Computed values

SiH(NMe2)3 adsorbed on fluorinated rutile SnO2(110), with 4.7 terminal F and 4.7 bridging F per nm², molecular adsorption, coverage 0.78 nm⁻² by RPBE-D3//r2SCAN+rVV10 (remark: not checked against measurements; the gap nearly closes, so it's sensitive to the cell and method; depends on the slab's thickness; at best metastable, as a reacted form is lower in r2SCAN+rVV10) -> adsorption energy (negative if bound) -1.65 eV
(Ca, Si)-codoped w-AlN with Ca on 16.7% and Si on 16.7% of cation sites, (0001) epitaxial film, 0% biaxial strain, alloy modeled by one Al<sub>32</sub>Ca<sub>8</sub>Si<sub>8</sub>N<sub>48</sub> SQS by HSE06 on r2SCAN+rVV10 geometries (remark: this method missed its lab check) -> computed energy gap (counting any defect levels) 3.7 eV
diffusion of Cl within the plane of the Σ3 (111)/[1-10] symmetric tilt GB of FCC Ir by GGA-PBEsol (remark: the same calculation in r2SCAN missed its lab check) -> activation enthalpy of diffusion in the [1-10] direction, including any defect formation enthalpy 3.09 eV, activation enthalpy of diffusion in the [11-2] direction, including any defect formation enthalpy 3.09 eV, minimum activation energy over directions, referenced to bulk diffusion -0.38 eV, Q<sub>gb</sub> − Q<sub>v</sub> + E<sub>seg</sub> (minimum over directions, E<sub>seg</sub> < 0 for segregation) -0.77 eV
gas-phase ligand exchange Rh(CH2CHCH2)3 + Al(N(CH3)2)3 → Rh(CH2CHCH2)2(N(CH3)2) + Al(CH2CHCH2)(N(CH3)2)2 by ωB97M-V//ωB97X-D3(BJ) (remark: not checked against measurements) -> Δ<sub>r</sub>H(298 K) 159.0 kJ mol⁻¹, ΔG<sub>rxn</sub> (100 °C, 1 bar) 145.6 kJ mol⁻¹, ΔG<sub>rxn</sub> (200 °C, 1 bar) 142.8 kJ mol⁻¹, ΔG<sub>rxn</sub> (300 °C, 1 bar) 140.0 kJ mol⁻¹, ΔG<sub>rxn</sub> (400 °C, 1 bar) 137.4 kJ mol⁻¹
Zn_6 adsorbed on the (2×1) O/W(110) surface with 0.50 ML O in triply coordinated sites, prior to any reaction with the substrate by RPBE (remark: the same calculation in r2SCAN+rVV10 missed its lab check; a larger cell may hold a lower, longer shape; the flat form isn't level) -> E<sub>upright</sub>/heaped − E<sub>flat</sub> 0.03 eV
Au (Fm-3m), Ta<sub>Au</sub>–V<sub>Au</sub> complex, in the lowest-energy configuration along its migration path by RPBE (remark: the same calculation in PBEsol missed its lab check) -> defect relaxation volume -7.7 Å^3
amorphous In-Ga-Zn-O (In:Ga:Zn = 3:2:1), In atom (bonded to 5 O and 1 H; to 6 O without the defect; 2.16 Å from the defect) at an O vacancy holding one H (charge +1; as H on metal; the missing O was bonded to 2 In and 1 Ga; nearest metals Ga at 1.8 Å, In at 2.2 Å, In at 2.3 Å, In at 3.6 Å and Ga at 3.7 Å) by r2SCAN meta-GGA (remark: not checked against measurements; a learned potential made the glass; without the cell's charged background, about 0.2 eV higher per unit of positive charge; with the core hole its sign may differ) -> initial-state ΔBE(In 1s) vs. the In mean in the defect-free film 0.71 eV, In 1s BE shift (initial state only, same atom, defective minus pristine) 0.61 eV
amorphous Ga-Zn oxide (Ga:Zn = 1:1), O atom (bonded to 2 Ga and 1 Zn; 2.60 Å from the defect) at an O vacancy holding one H (charge +1; as H on metal; the missing O was bonded to 2 Ga and 1 Zn; nearest metals Ga at 1.8 Å, Ga at 1.9 Å, Zn at 2.6 Å, Zn at 2.9 Å and Ga at 3.3 Å) by r2SCAN meta-GGA (remark: such values missed their lab check; a learned potential made the glass) -> ¹⁷O quadrupole coupling C_Q (eQV_zz/h) 3.50 MHz, electric field gradient asymmetry parameter 0.83